Within r2SCAN+rVV10, ZnZrCl6 (P-31c) is found to have a layer thickness d (between outermost atomic centres) of 2.83 angstrom, a relaxation strain of the exfoliated layer of 0.3 %, an interlayer distance in the bulk crystal of 5.87 angstrom and a closest atomic contact between neighboring layers of 3.65 angstrom.

the (001) monoclinic RbZn4(BO3)3 surface (P2/c, #13) (outermost layer a half layer of RbBO, subsurface O) was studied in DFT-r2SCAN, where its surface energy equals 0.95 J m⁻².

Within r2SCAN with HSE06 band edges, a V_O center in MgSiO3 perovskite (Wyckoff position 8d at (0.2, 0.55, 0.7)) is found to have an E_ZPL (hole capture, initial charge +1) of 4.04 eV, a relaxation energy for hole capture in charge state +1 of 1.74 eV, a ⟨ħω⟩ (h⁺ capture, initial q = +1) of 78 meV, a S (Huang–Rhys, lower bound) for h⁺ capture at q = +1 of 22.3, a classical energy barrier for hole capture by multiphonon emission at charge +1 of 0.76 eV and a photoluminescence peak energy for radiative recombination of a valence-band hole with the defect in charge state +1 of 2.30 eV.

The (110) surface of Ag2NiGaF7 (Imma) (ending in half a plane of F over F and F, from the bulk band edges) was studied in DFT-HSE06, where its VBM depth below vacuum equals 8.07 eV.